With PET-OMat-S (machine-learned potential), we obtain for FeGa2Al6 in P-62m an average volume per atom of 16 A^3/atom. Calculations on Rh3Ge2 in P-3m1 with r²SCAN yield a calculated bandgap of 0.0 eV. Calculations on ScNi5Al4 in P4/mmm with MACE-MPA-0 (machine-learned potential) yield a lowest optical phonon frequency at Γ (imaginary shown as negative) of 77.66 1/cm. With HSE06, we obtain for K2SeSO5 in P1 a calculated Eg^dir of 5.461 eV. Calculations on LaAlO3 in R-3 with B3PW91 yield a calculated bandgap of 6.0 eV. Measurements on LaAlO3 (amorphous) find a band gap of 5.6 eV. Calculations on PtCu2Al in P2/m with r²SCAN yield an average volume per atom of 13 A^3/atom. Calculations on MgY3N in Pmmm with r²SCAN (remark: without LO-TO splitting) yield a top zone-centre optical mode of 373 1/cm. Calculations on Na2AgCl3 in Immm with rMGGAC (remark: doubtful) yield a hole effective mass (harmonic mean over directions) of 1.587 mₑ. With GGA-PBEsol, we obtain for HfTi2Ru3 in P4/mmm an elastic stiffness coefficient c33 of 420.1 GPa, an elastic stiffness coefficient c44 of 86.51 GPa, a Hill-averaged Poisson ratio of 0.295, a longitudinal wave velocity of the polycrystalline aggregate of 5.862 km/s, a shear sound speed (polycrystalline) of 3.159 km/s and a Debye temperature from elastic constants of 426.3 K. Calculations on BiTeF in P3m1 (-0.8% uniaxial strain along [11-20]) with HSE06+D3 yield a strain averaged over the two transverse directions of 1.468 %. With LDA, we obtain for TaPd in P4/nmm a heat of formation of -0.4 eV/atom. With MACE-MPA-0 (machine-learned potential), we obtain for YNiGa2Al4 in P4/mmm a lowest optical phonon frequency at Γ (imaginary shown as negative) of 18.18 1/cm. Calculations on L11 PtCu ((11-20) in-plane biaxial strain of +3%) with r²SCAN yield a lowest optical phonon frequency at Γ (imaginary shown as negative) of 93.75 1/cm. Calculations on CdY2Ag in P4/mmm (-2.4% biaxial strain in the (001) plane) with optB86b-vdW yield an average volume per atom of 24 A^3/atom. With r²SCAN, we obtain for ScTaB2 in Amm2 a D(E) averaged from about 0.2 eV below to about 0.2 eV above EF of 0.374 states/eV per atom, a Fermi velocity averaged over the Fermi surface of 4.920 10⁵ m/s, a ħω_p (directional average) of 4.618 eV and an orientationally averaged ρλ figure of merit of 12.47 10⁻¹⁶ Ω m². Calculations on ordered Sr0.5Ca0.5ClBr in P-1 with optB88-vdW yield a ΔE_mix vs. P21/m SrClBr and P21/m CaClBr of 4.475 meV per atom.